Simulation summary

Task: estimate the r²SCAN result for PtNbZr₂ [#123].
Answer: DOS(E_F) 0.75 per eV per atom

Task: estimate the r²SCAN result for KTl(HF2)2 [I422].
Answer: elastic tensor component C11 46.3 GPa, elastic tensor component C12 27.4 GPa, elastic tensor component C13 21.8 GPa, elastic tensor component C33 52.5 GPa, elastic tensor component C44 6.6 GPa and elastic tensor component C66 17.7 GPa

Q: What does r²SCAN give for Co2NiGe [I4/mmm]?
A: The principal component of the electric field gradient at the cobalt site is 2.99 ×10²¹ V/m², the EFG asymmetry parameter η at the Co site is 0.00, the magnitude of the Co quadrupole coupling constant is 30.4 MHz, the frequency of the uppermost Co NQR line is 6.50 MHz, the principal component of the electric field gradient at the nickel site is -1.32 ×10²¹ V/m² and the EFG asymmetry parameter η at the Ni site is 0.00.

Task: estimate the r²SCAN result for MnAg₂SiS₄ [#121].
Answer: elastic tensor component C11 79.2 GPa, elastic tensor component C12 57.5 GPa, elastic tensor component C13 55.4 GPa, elastic tensor component C33 85.8 GPa, elastic tensor component C44 19.3 GPa and elastic tensor component C66 25.9 GPa